When Ag$_2$BeSiO$_4$ (Pc) is calculated with r2SCAN, the formation energy is -1.93 eV per atom.

When ZnInSbTe (Cc) is calculated with evGW0 from r2SCAN, the least direct gap by evGW0 is 1.19 eV.

When InTaO3 (R-3) is calculated with r2SCANh, of the electrons alone, at long wavelengths, the birefringence is 0.118 and the refractive index is 2.235.

We ran HSE06 on CaTh$_2$CuAs$_3$Te (C2) and found that its computed least direct gap is 1.11 eV.

When niobyl phosphate (Pna2$_1$) is calculated with r2SCAN (remark: without LO-TO splitting), the highest zone-center phonon is 1153 cm⁻¹.

When AlGe$_2$Te (P$\bar{3}$m1) (carriers: both) is calculated with HSE06, the least vertical distance from the holes' band to the next, near its edge, in HSE06 is 0.09 eV, the contrast between the electrons' and the holes' directions in HSE06 is 38.6 and the mean mass of the heavier carrier in HSE06 is 0.32 mₑ.

We ran Eliashberg theory (on r2SCAN's linear response, with PBEsol's spin-orbit correction) on Lu2Sc2SiBiTe2 (R-3m) (spin-orbit: if heavy) and found that its superconducting temperature by isotropic Eliashberg theory in r2SCAN, with any correction for spin-orbit coupling is 0.0 K, its superconducting temperature by anisotropic Eliashberg theory in r2SCAN, with any correction for spin-orbit coupling is 0.0 K, its electron-phonon coupling λ in r2SCAN, with any correction for spin-orbit coupling is 0.20, its logarithmic mean energy of the phonons that couple in r2SCAN, with any correction for spin-orbit coupling is 14.9 meV, its Sommerfeld coefficient γ in r2SCAN, with any correction for spin-orbit coupling is 6.44 mJ/(mol K²) and its product of λ and the phonons' mean square energy is 75 meV².

When CdZn$_3$Se$_4$ (210) (C2) is calculated with r2SCAN+rVV10, the surface energy is 0.53 J/m².

We ran r2SCAN+U with the gap of HSE06, with independent particles on brannerite-type cadmium metavanadate (C2/m) and found that its film's extinction coefficient k at 193 nm is 1.12 and its film's refractive index n at 193 nm is 2.16.

When ZrTe2 (R-3m) is calculated with r2SCAN+D4, the magnetic moment is 0.00 μB per atom.

We ran isotropic Eliashberg theory in r2SCAN on PdBe$_2$ (Fd$\bar{3}$m) (spin-orbit: if heavy) and found that its superconducting temperature by isotropic Eliashberg theory in r2SCAN, with any correction for spin-orbit coupling is 4.6 K.

We ran r2SCAN on aluminium tantalate (111) (Pbcn) and found that its surface energy is 1.48 J/m².

We ran r2SCAN on Zn4SeS3 (I-42m) and found that its computed band gap is 2.45 eV.

We ran DD-RSH-CAM with spin-orbit coupling on TlAgI2 (I4/mcm) and found that its computed band gap is 2.08 eV.

We ran r2SCAN on Cu$_2$Re$_3$O$_9$ (P6/mmm) and found that its bulk modulus is 177 GPa.

When PtIrTe$_2$ (R3m) is calculated with r2SCAN+D4, the bulk modulus is 65 GPa.

When beryllium silicon nitride (P$\bar{4}$m2) is calculated with Slack's formula on r2SCAN's elastic constants, the lattice thermal conductivity at 300 K by Slack's formula is 175.6 W/(m K).

We ran HSE06 on Li2ScMgSnSb (R3m) and found that its density is 3.98 g/cm³ and its energy above competing phases is 102 meV/atom.

When Ca3Mg6SnGeSi3 (P63) is calculated with HSE06, the computed band gap is 0.60 eV.

We ran r2SCAN on ScNb$_5$Cu$_3$ (P4/nmm) and found that its volume is 16.3 Å³ per atom.

When Ag$_2$CuO$_4$ (I4$_1$/a) is calculated with r2SCAN+U, the density is 5.73 g/cm³ and the energy above competing phases is 96 meV/atom.

When GaAlP$_2$ (100) (Cm) is calculated with r2SCAN (remark: may be polar), the surface energy is 0.91 J/m².

We ran r2SCAN on CoRuB$_2$ (Cmcm) and found that its volume is 8.6 Å³ per atom.

When Ca2PtO4 (P-62m) is calculated with r2SCAN, the magnetic moment is 0.00 μB per atom.

When Ag$_3$GaAl$_5$ (P3m1) is calculated with revTPSS, the density is 6.00 g/cm³ and the states at Fermi level is 0.34 per eV per atom.

We ran r2SCAN+rVV10 on Zn$_4$Al$_{13}$O$_{22}$(NO$_2$)$_2$F (P$\bar{1}$) and found that its magnetic moment is 0.00 μB per atom.

We ran HSE06, with a shift set by hand on CaMgAl$_4$C$_4$ (P$\bar{3}$m1) (wavelength: 405, thickness: 400, diameter: 20, bias: 0.8, gap: HSE06, bands: semilocal, shift: 0.2) (remark: with an input set by hand) and found that its computed band gap in the photodiode is 1.86 eV.

When Ir$_7$Al (Fm$\bar{3}$m) is calculated with r2SCAN, the share of the positive part of the expansion at 300 K that modes with a negative Grüneisen parameter cancel, by r2SCAN is 0.00 %, the mean linear thermal expansion at 300 K in the full quasi-harmonic approximation by r2SCAN is 7.3 10⁻⁶/K and the thermal stress on silicon for each kelvin (from the expansion by r2SCAN) is 2.96 MPa/K.

When SrAl2O4 (P21) (temperature: 600) is calculated with Boltzmann equation in PET-MAD, on a structure that the potential relaxed and DFT didn't, the share of the lattice thermal conductivity that is tunnelling between modes at 600 K by the Boltzmann equation in a learned potential is 49.00 %, the share of the heat-carrying phonons' scattering that is by four-phonon collisions at 600 K by the Boltzmann equation in a learned potential is 11.0 %, the free path beyond which half of the heat is carried at 600 K by the Boltzmann equation in a learned potential is 5.6 nm, the lattice thermal conductivity along a at 600 K by the Boltzmann equation in a learned potential is 2.01 W/(m K), the lattice thermal conductivity along b at 600 K by the Boltzmann equation in a learned potential is 1.47 W/(m K) and the lattice thermal conductivity along c at 600 K by the Boltzmann equation in a learned potential is 1.64 W/(m K).

We ran r2SCAN on Li$_3$Mg$_4$Al$_3$ (P6$_3$/mmc) and found that its density is 1.78 g/cm³, its cohesive energy is 2.29 eV/atom and its states at Fermi level is 0.396 per eV per atom.

We ran r2SCAN+D4 with the gap of HSE06 on CdS$_2$ (P6$_3$/mmc) (remark: the shortest wavelength that was tried) and found that its shortest wavelength at which a waveguide's dispersion is anomalous is 1364 nm.

When 3R-AgScO$_2$ (carriers: electrons) is calculated with a thermal average over PBEsol's bands (fitted to HSE06's), the electrons' conductivity mass on HSE06's bands is 0.626 mₑ.